DFT results

monoclinic Al3AgTl2Si3O12 in Cc
functional: r²SCAN
shear modulus G: 26 GPa
elastic modulus: 59 GPa

tetragonal Zn5CuNb2 in P4/mmm
functional: r²SCAN
shear modulus G: 72 GPa
elastic modulus: 184 GPa

rhombohedral Al6Zn8Cu3Sr2 in R-3m
functional: GGA-PBEsol
shear modulus G: 56 GPa
elastic modulus: 138 GPa

SnSe in P21/m
functional: r²SCAN
shear modulus G: 14 GPa
elastic modulus: 36 GPa
measured: SnSe (α, Pnma): shear modulus 16 GPa, Young's modulus 39 GPa

tetragonal ZnIr2Ni in I4/mmm
functional: r²SCAN
shear modulus G: 84 GPa
elastic modulus: 227 GPa

cubic Sn2Ag3Ge3P6 in I-43m
functional: r2SCAN+rVV10
shear modulus G: 38 GPa
elastic modulus: 97 GPa

rhombohedral Nb6Zr in R-3
functional: r²SCAN
shear modulus G: 13 GPa
elastic modulus: 39 GPa

monoclinic AlFeF5 in C2/m
functional: r2SCAN+U
shear modulus G: 45 GPa
elastic modulus: 113 GPa

monoclinic V2O5 in C2/m
functional: r2SCAN+U
shear modulus G: 23 GPa
elastic modulus: 60 GPa

orthorhombic BaO3 in Aea2
functional: r²SCAN
shear modulus G: 18 GPa
elastic modulus: 49 GPa

tetragonal Re2YSi2 in I4/mmm
functional: r²SCAN
shear modulus G: 47 GPa
elastic modulus: 129 GPa

tetragonal GaInAg2Te4 in I-4
functional: r2SCAN+rVV10
shear modulus G: 15 GPa
elastic modulus: 41 GPa

In4S5 in I4/m
functional: r²SCAN
shear modulus G: 32 GPa
elastic modulus: 83 GPa

orthorhombic HfGe in Pnma
functional: r²SCAN
shear modulus G: 72.5 GPa
elastic modulus: 185 GPa

orthorhombic RhYGe in Pnma
functional: r²SCAN
shear modulus G: 61 GPa
elastic modulus: 157 GPa

orthorhombic RhHoGe2 in Immm
functional: r²SCAN
shear modulus G: 53 GPa
elastic modulus: 139 GPa

irarsite (IrAsS) in P2_13
functional: r2SCAN+rVV10
shear modulus G: 125 GPa
elastic modulus: 307 GPa

orthorhombic Tc4YSi2 in Cmmm
functional: GGA-PBEsol
shear modulus G: 93 GPa
elastic modulus: 237 GPa

monoclinic CrMoP4 in Cm
functional: r²SCAN
shear modulus G: 134 GPa
elastic modulus: 322 GPa

TiTa4B10 in Cmmm
functional: r²SCAN
shear modulus G: 230 GPa
elastic modulus: 552 GPa

hexagonal CsTi3GeBi4 in P6/mmm
functional: r²SCAN
shear modulus G: 15 GPa
elastic modulus: 38 GPa

orthorhombic SiPS in Pnma
functional: r²SCAN
shear modulus G: 23 GPa
elastic modulus: 58 GPa

orthorhombic BaCsP in Pnma
functional: r²SCAN
shear modulus G: 10 GPa
elastic modulus: 26 GPa

monoclinic BiAsO4 in C2/c
functional: r2SCAN+rVV10
shear modulus G: 86 GPa
elastic modulus: 216 GPa